Formula, Symmetry, Case, Method, Remark, Result
Al5InLa5, P-6m2, -, DFT (r2SCAN), -, "electrons per atom (filled shells, In 5p) 2.2; band centre from the Fermi level (filled shells, In 5p) -1.06 eV; electrons per atom (filled shells, Al 3p) 2.1; band centre from the Fermi level (filled shells, Al 3p) -2.59 eV"
HfRb2Br5F, I4mm, -, r2SCAN+rVV10, -, distance to the next valence band 0.00 eV
Yb(CH3ON)2(HCO2)3, C2, -, DFT (r2SCAN), -, "electrons per atom (filled shells, Yb 4f) 13; band centre from the valence band top (filled shells, Yb 4f) -1.33 eV; electrons per atom (filled shells, C 2p) 2.0; band centre from the valence band top (filled shells, C 2p) -5.75 eV; electrons per atom (filled shells, O 2p) 4.7; band centre from the valence band top (filled shells, O 2p) -2.92 eV"
Zr4RhCu, Cmmm, -, DFT (r2SCAN), -, states at the Fermi level per eV per atom of its element (Zr 4d) 0.49; states at the Fermi level per eV per atom of its element (Rh 4d) 0.33; states at the Fermi level per eV per atom of its element (Cu 3d) 0.062
Ba2Mg3In5, P-4m2, -, DFT (r2SCAN), -, volume 29.7 Å³/atom
La4Sb3, I-43d, -, r2SCAN+rVV10, -, states at the Fermi level per eV per atom of its element (La 5d) 1.58; states at the Fermi level per eV per atom of its element (La 4f) 0.16; states at the Fermi level per eV per atom of its element (Sb 5s) 0.010; states at the Fermi level per eV per atom of its element (Sb 5p) 0.17
GeRuTe, P2_1/c, -, DFT (r2SCAN), -, mean electron effective mass 0.80 m_e
Cu3Ca2, Immm, -, DFT (r2SCAN), -, plasma frequency 4.85 eV; rms Fermi velocity 6.13 ×10⁵ m/s; resistivity times mean free path 13.6 ×10⁻¹⁶ Ω m²; lowest plasma frequency 3.90 eV; highest plasma frequency 5.66 eV; resistivity times mean free path along best axis 10.7 ×10⁻¹⁶ Ω m²
C12H30N8O6Pt, P-1, -, r2SCAN+rVV10, -, theoretical band gap 2.68 eV
Ca2SiS4, Pnma, -, hybrid DFT (HSE06), -, theoretical least direct gap 4.25 eV; theoretical band gap with spin-orbit coupling 4.25 eV
silver(I) dichromate, P-1, -, DFT (r2SCAN), -, mean electron effective mass 5.10 m_e
TiNaSbO5, C2/c, Sb-121 Mossbauer data, DFT (r2SCAN), -, isomer shift against InSb (Sb) 8.81 mm/s; quadrupole coupling (Sb) 2.15 mm/s; field gradient Vzz (Sb) -4.90 ×10²¹ V/m²; field gradient's asymmetry (Sb) 0.25
C6H5AsN2S2, P-1, -, r2SCAN+rVV10, -, electron density of states mass 3.4 m_e; effective density of conduction states at 300 K 1.6e+20 per cm³; distance to the next conduction band 0.30 eV; hole mass 2.3 m_e; hole density of states mass 2.4 m_e; effective density of valence states at 300 K 9.6e+19 per cm³
HfCs2Cl4F2, C2/m, -, r2SCAN+rVV10, -, distance to the next valence band 0.22 eV
Ga4Au3IrCa2, P-4m2, -, DFT (r2SCAN), -, permittivity at 633 nm (ε1) -10; permittivity at 633 nm (ε2) 17
Y5CuTe4, I4/m, -, r2SCAN+rVV10, -, elastic constant (C16) 13.2 GPa
CeHO, R-3m, -, DFT (r2SCAN), -, quadrupole coupling size (H) 0.0048 MHz; highest NQR line (H) 0.0044 MHz
AgPd2Ba5, I4/mcm, -, DFT (r2SCAN), -, absorption of a small sphere in water (400 to 700 nm) 32 μm²/μm³; absorption of a small sphere in water (700 to 1350 nm) 7.7 μm²/μm³
Co5FeSc6, Immm, -, DFT (r2SCAN), "metallic, and in good metals electrons carry most of the heat", bulk over shear modulus 1.68; longitudinal sound speed 5.67 km/s; transverse sound speed 3.26 km/s; mean sound speed 3.63 km/s; Debye temperature 431 K; minimum lattice thermal conductivity 1.1 W/(m K)
Ga4MnCdS8, P-4, -, DFT (r2SCAN), -, theoretical least direct gap 2.54 eV
PdIr2V, Amm2, -, DFT (r2SCAN), -, states at the Fermi level per eV per atom of its element (V 3d) 0.86; states at the Fermi level per eV per atom of its element (Ir 5d) 0.57; states at the Fermi level per eV per atom of its element (Pd 4d) 0.46
Ir3WTi4, P4/mmm, -, DFT (r2SCAN), -, colour CIELAB (L*) 78; colour CIELAB (a*) -1; colour CIELAB (b*) 3; colour CIELAB (C*) 3
Ni2CuGe4O12, P-1, -, r2SCAN+U, -, energy above hull 160 meV/atom; density 5.11 g/cm³
CuMnLaC, P4/nmm, -, DFT (r2SCAN), -, mean Bader charge (La) 1.40 e; mean Bader charge (Mn) 0.76 e; mean Bader charge (Cu) -0.46 e; mean Bader charge (C) -1.70 e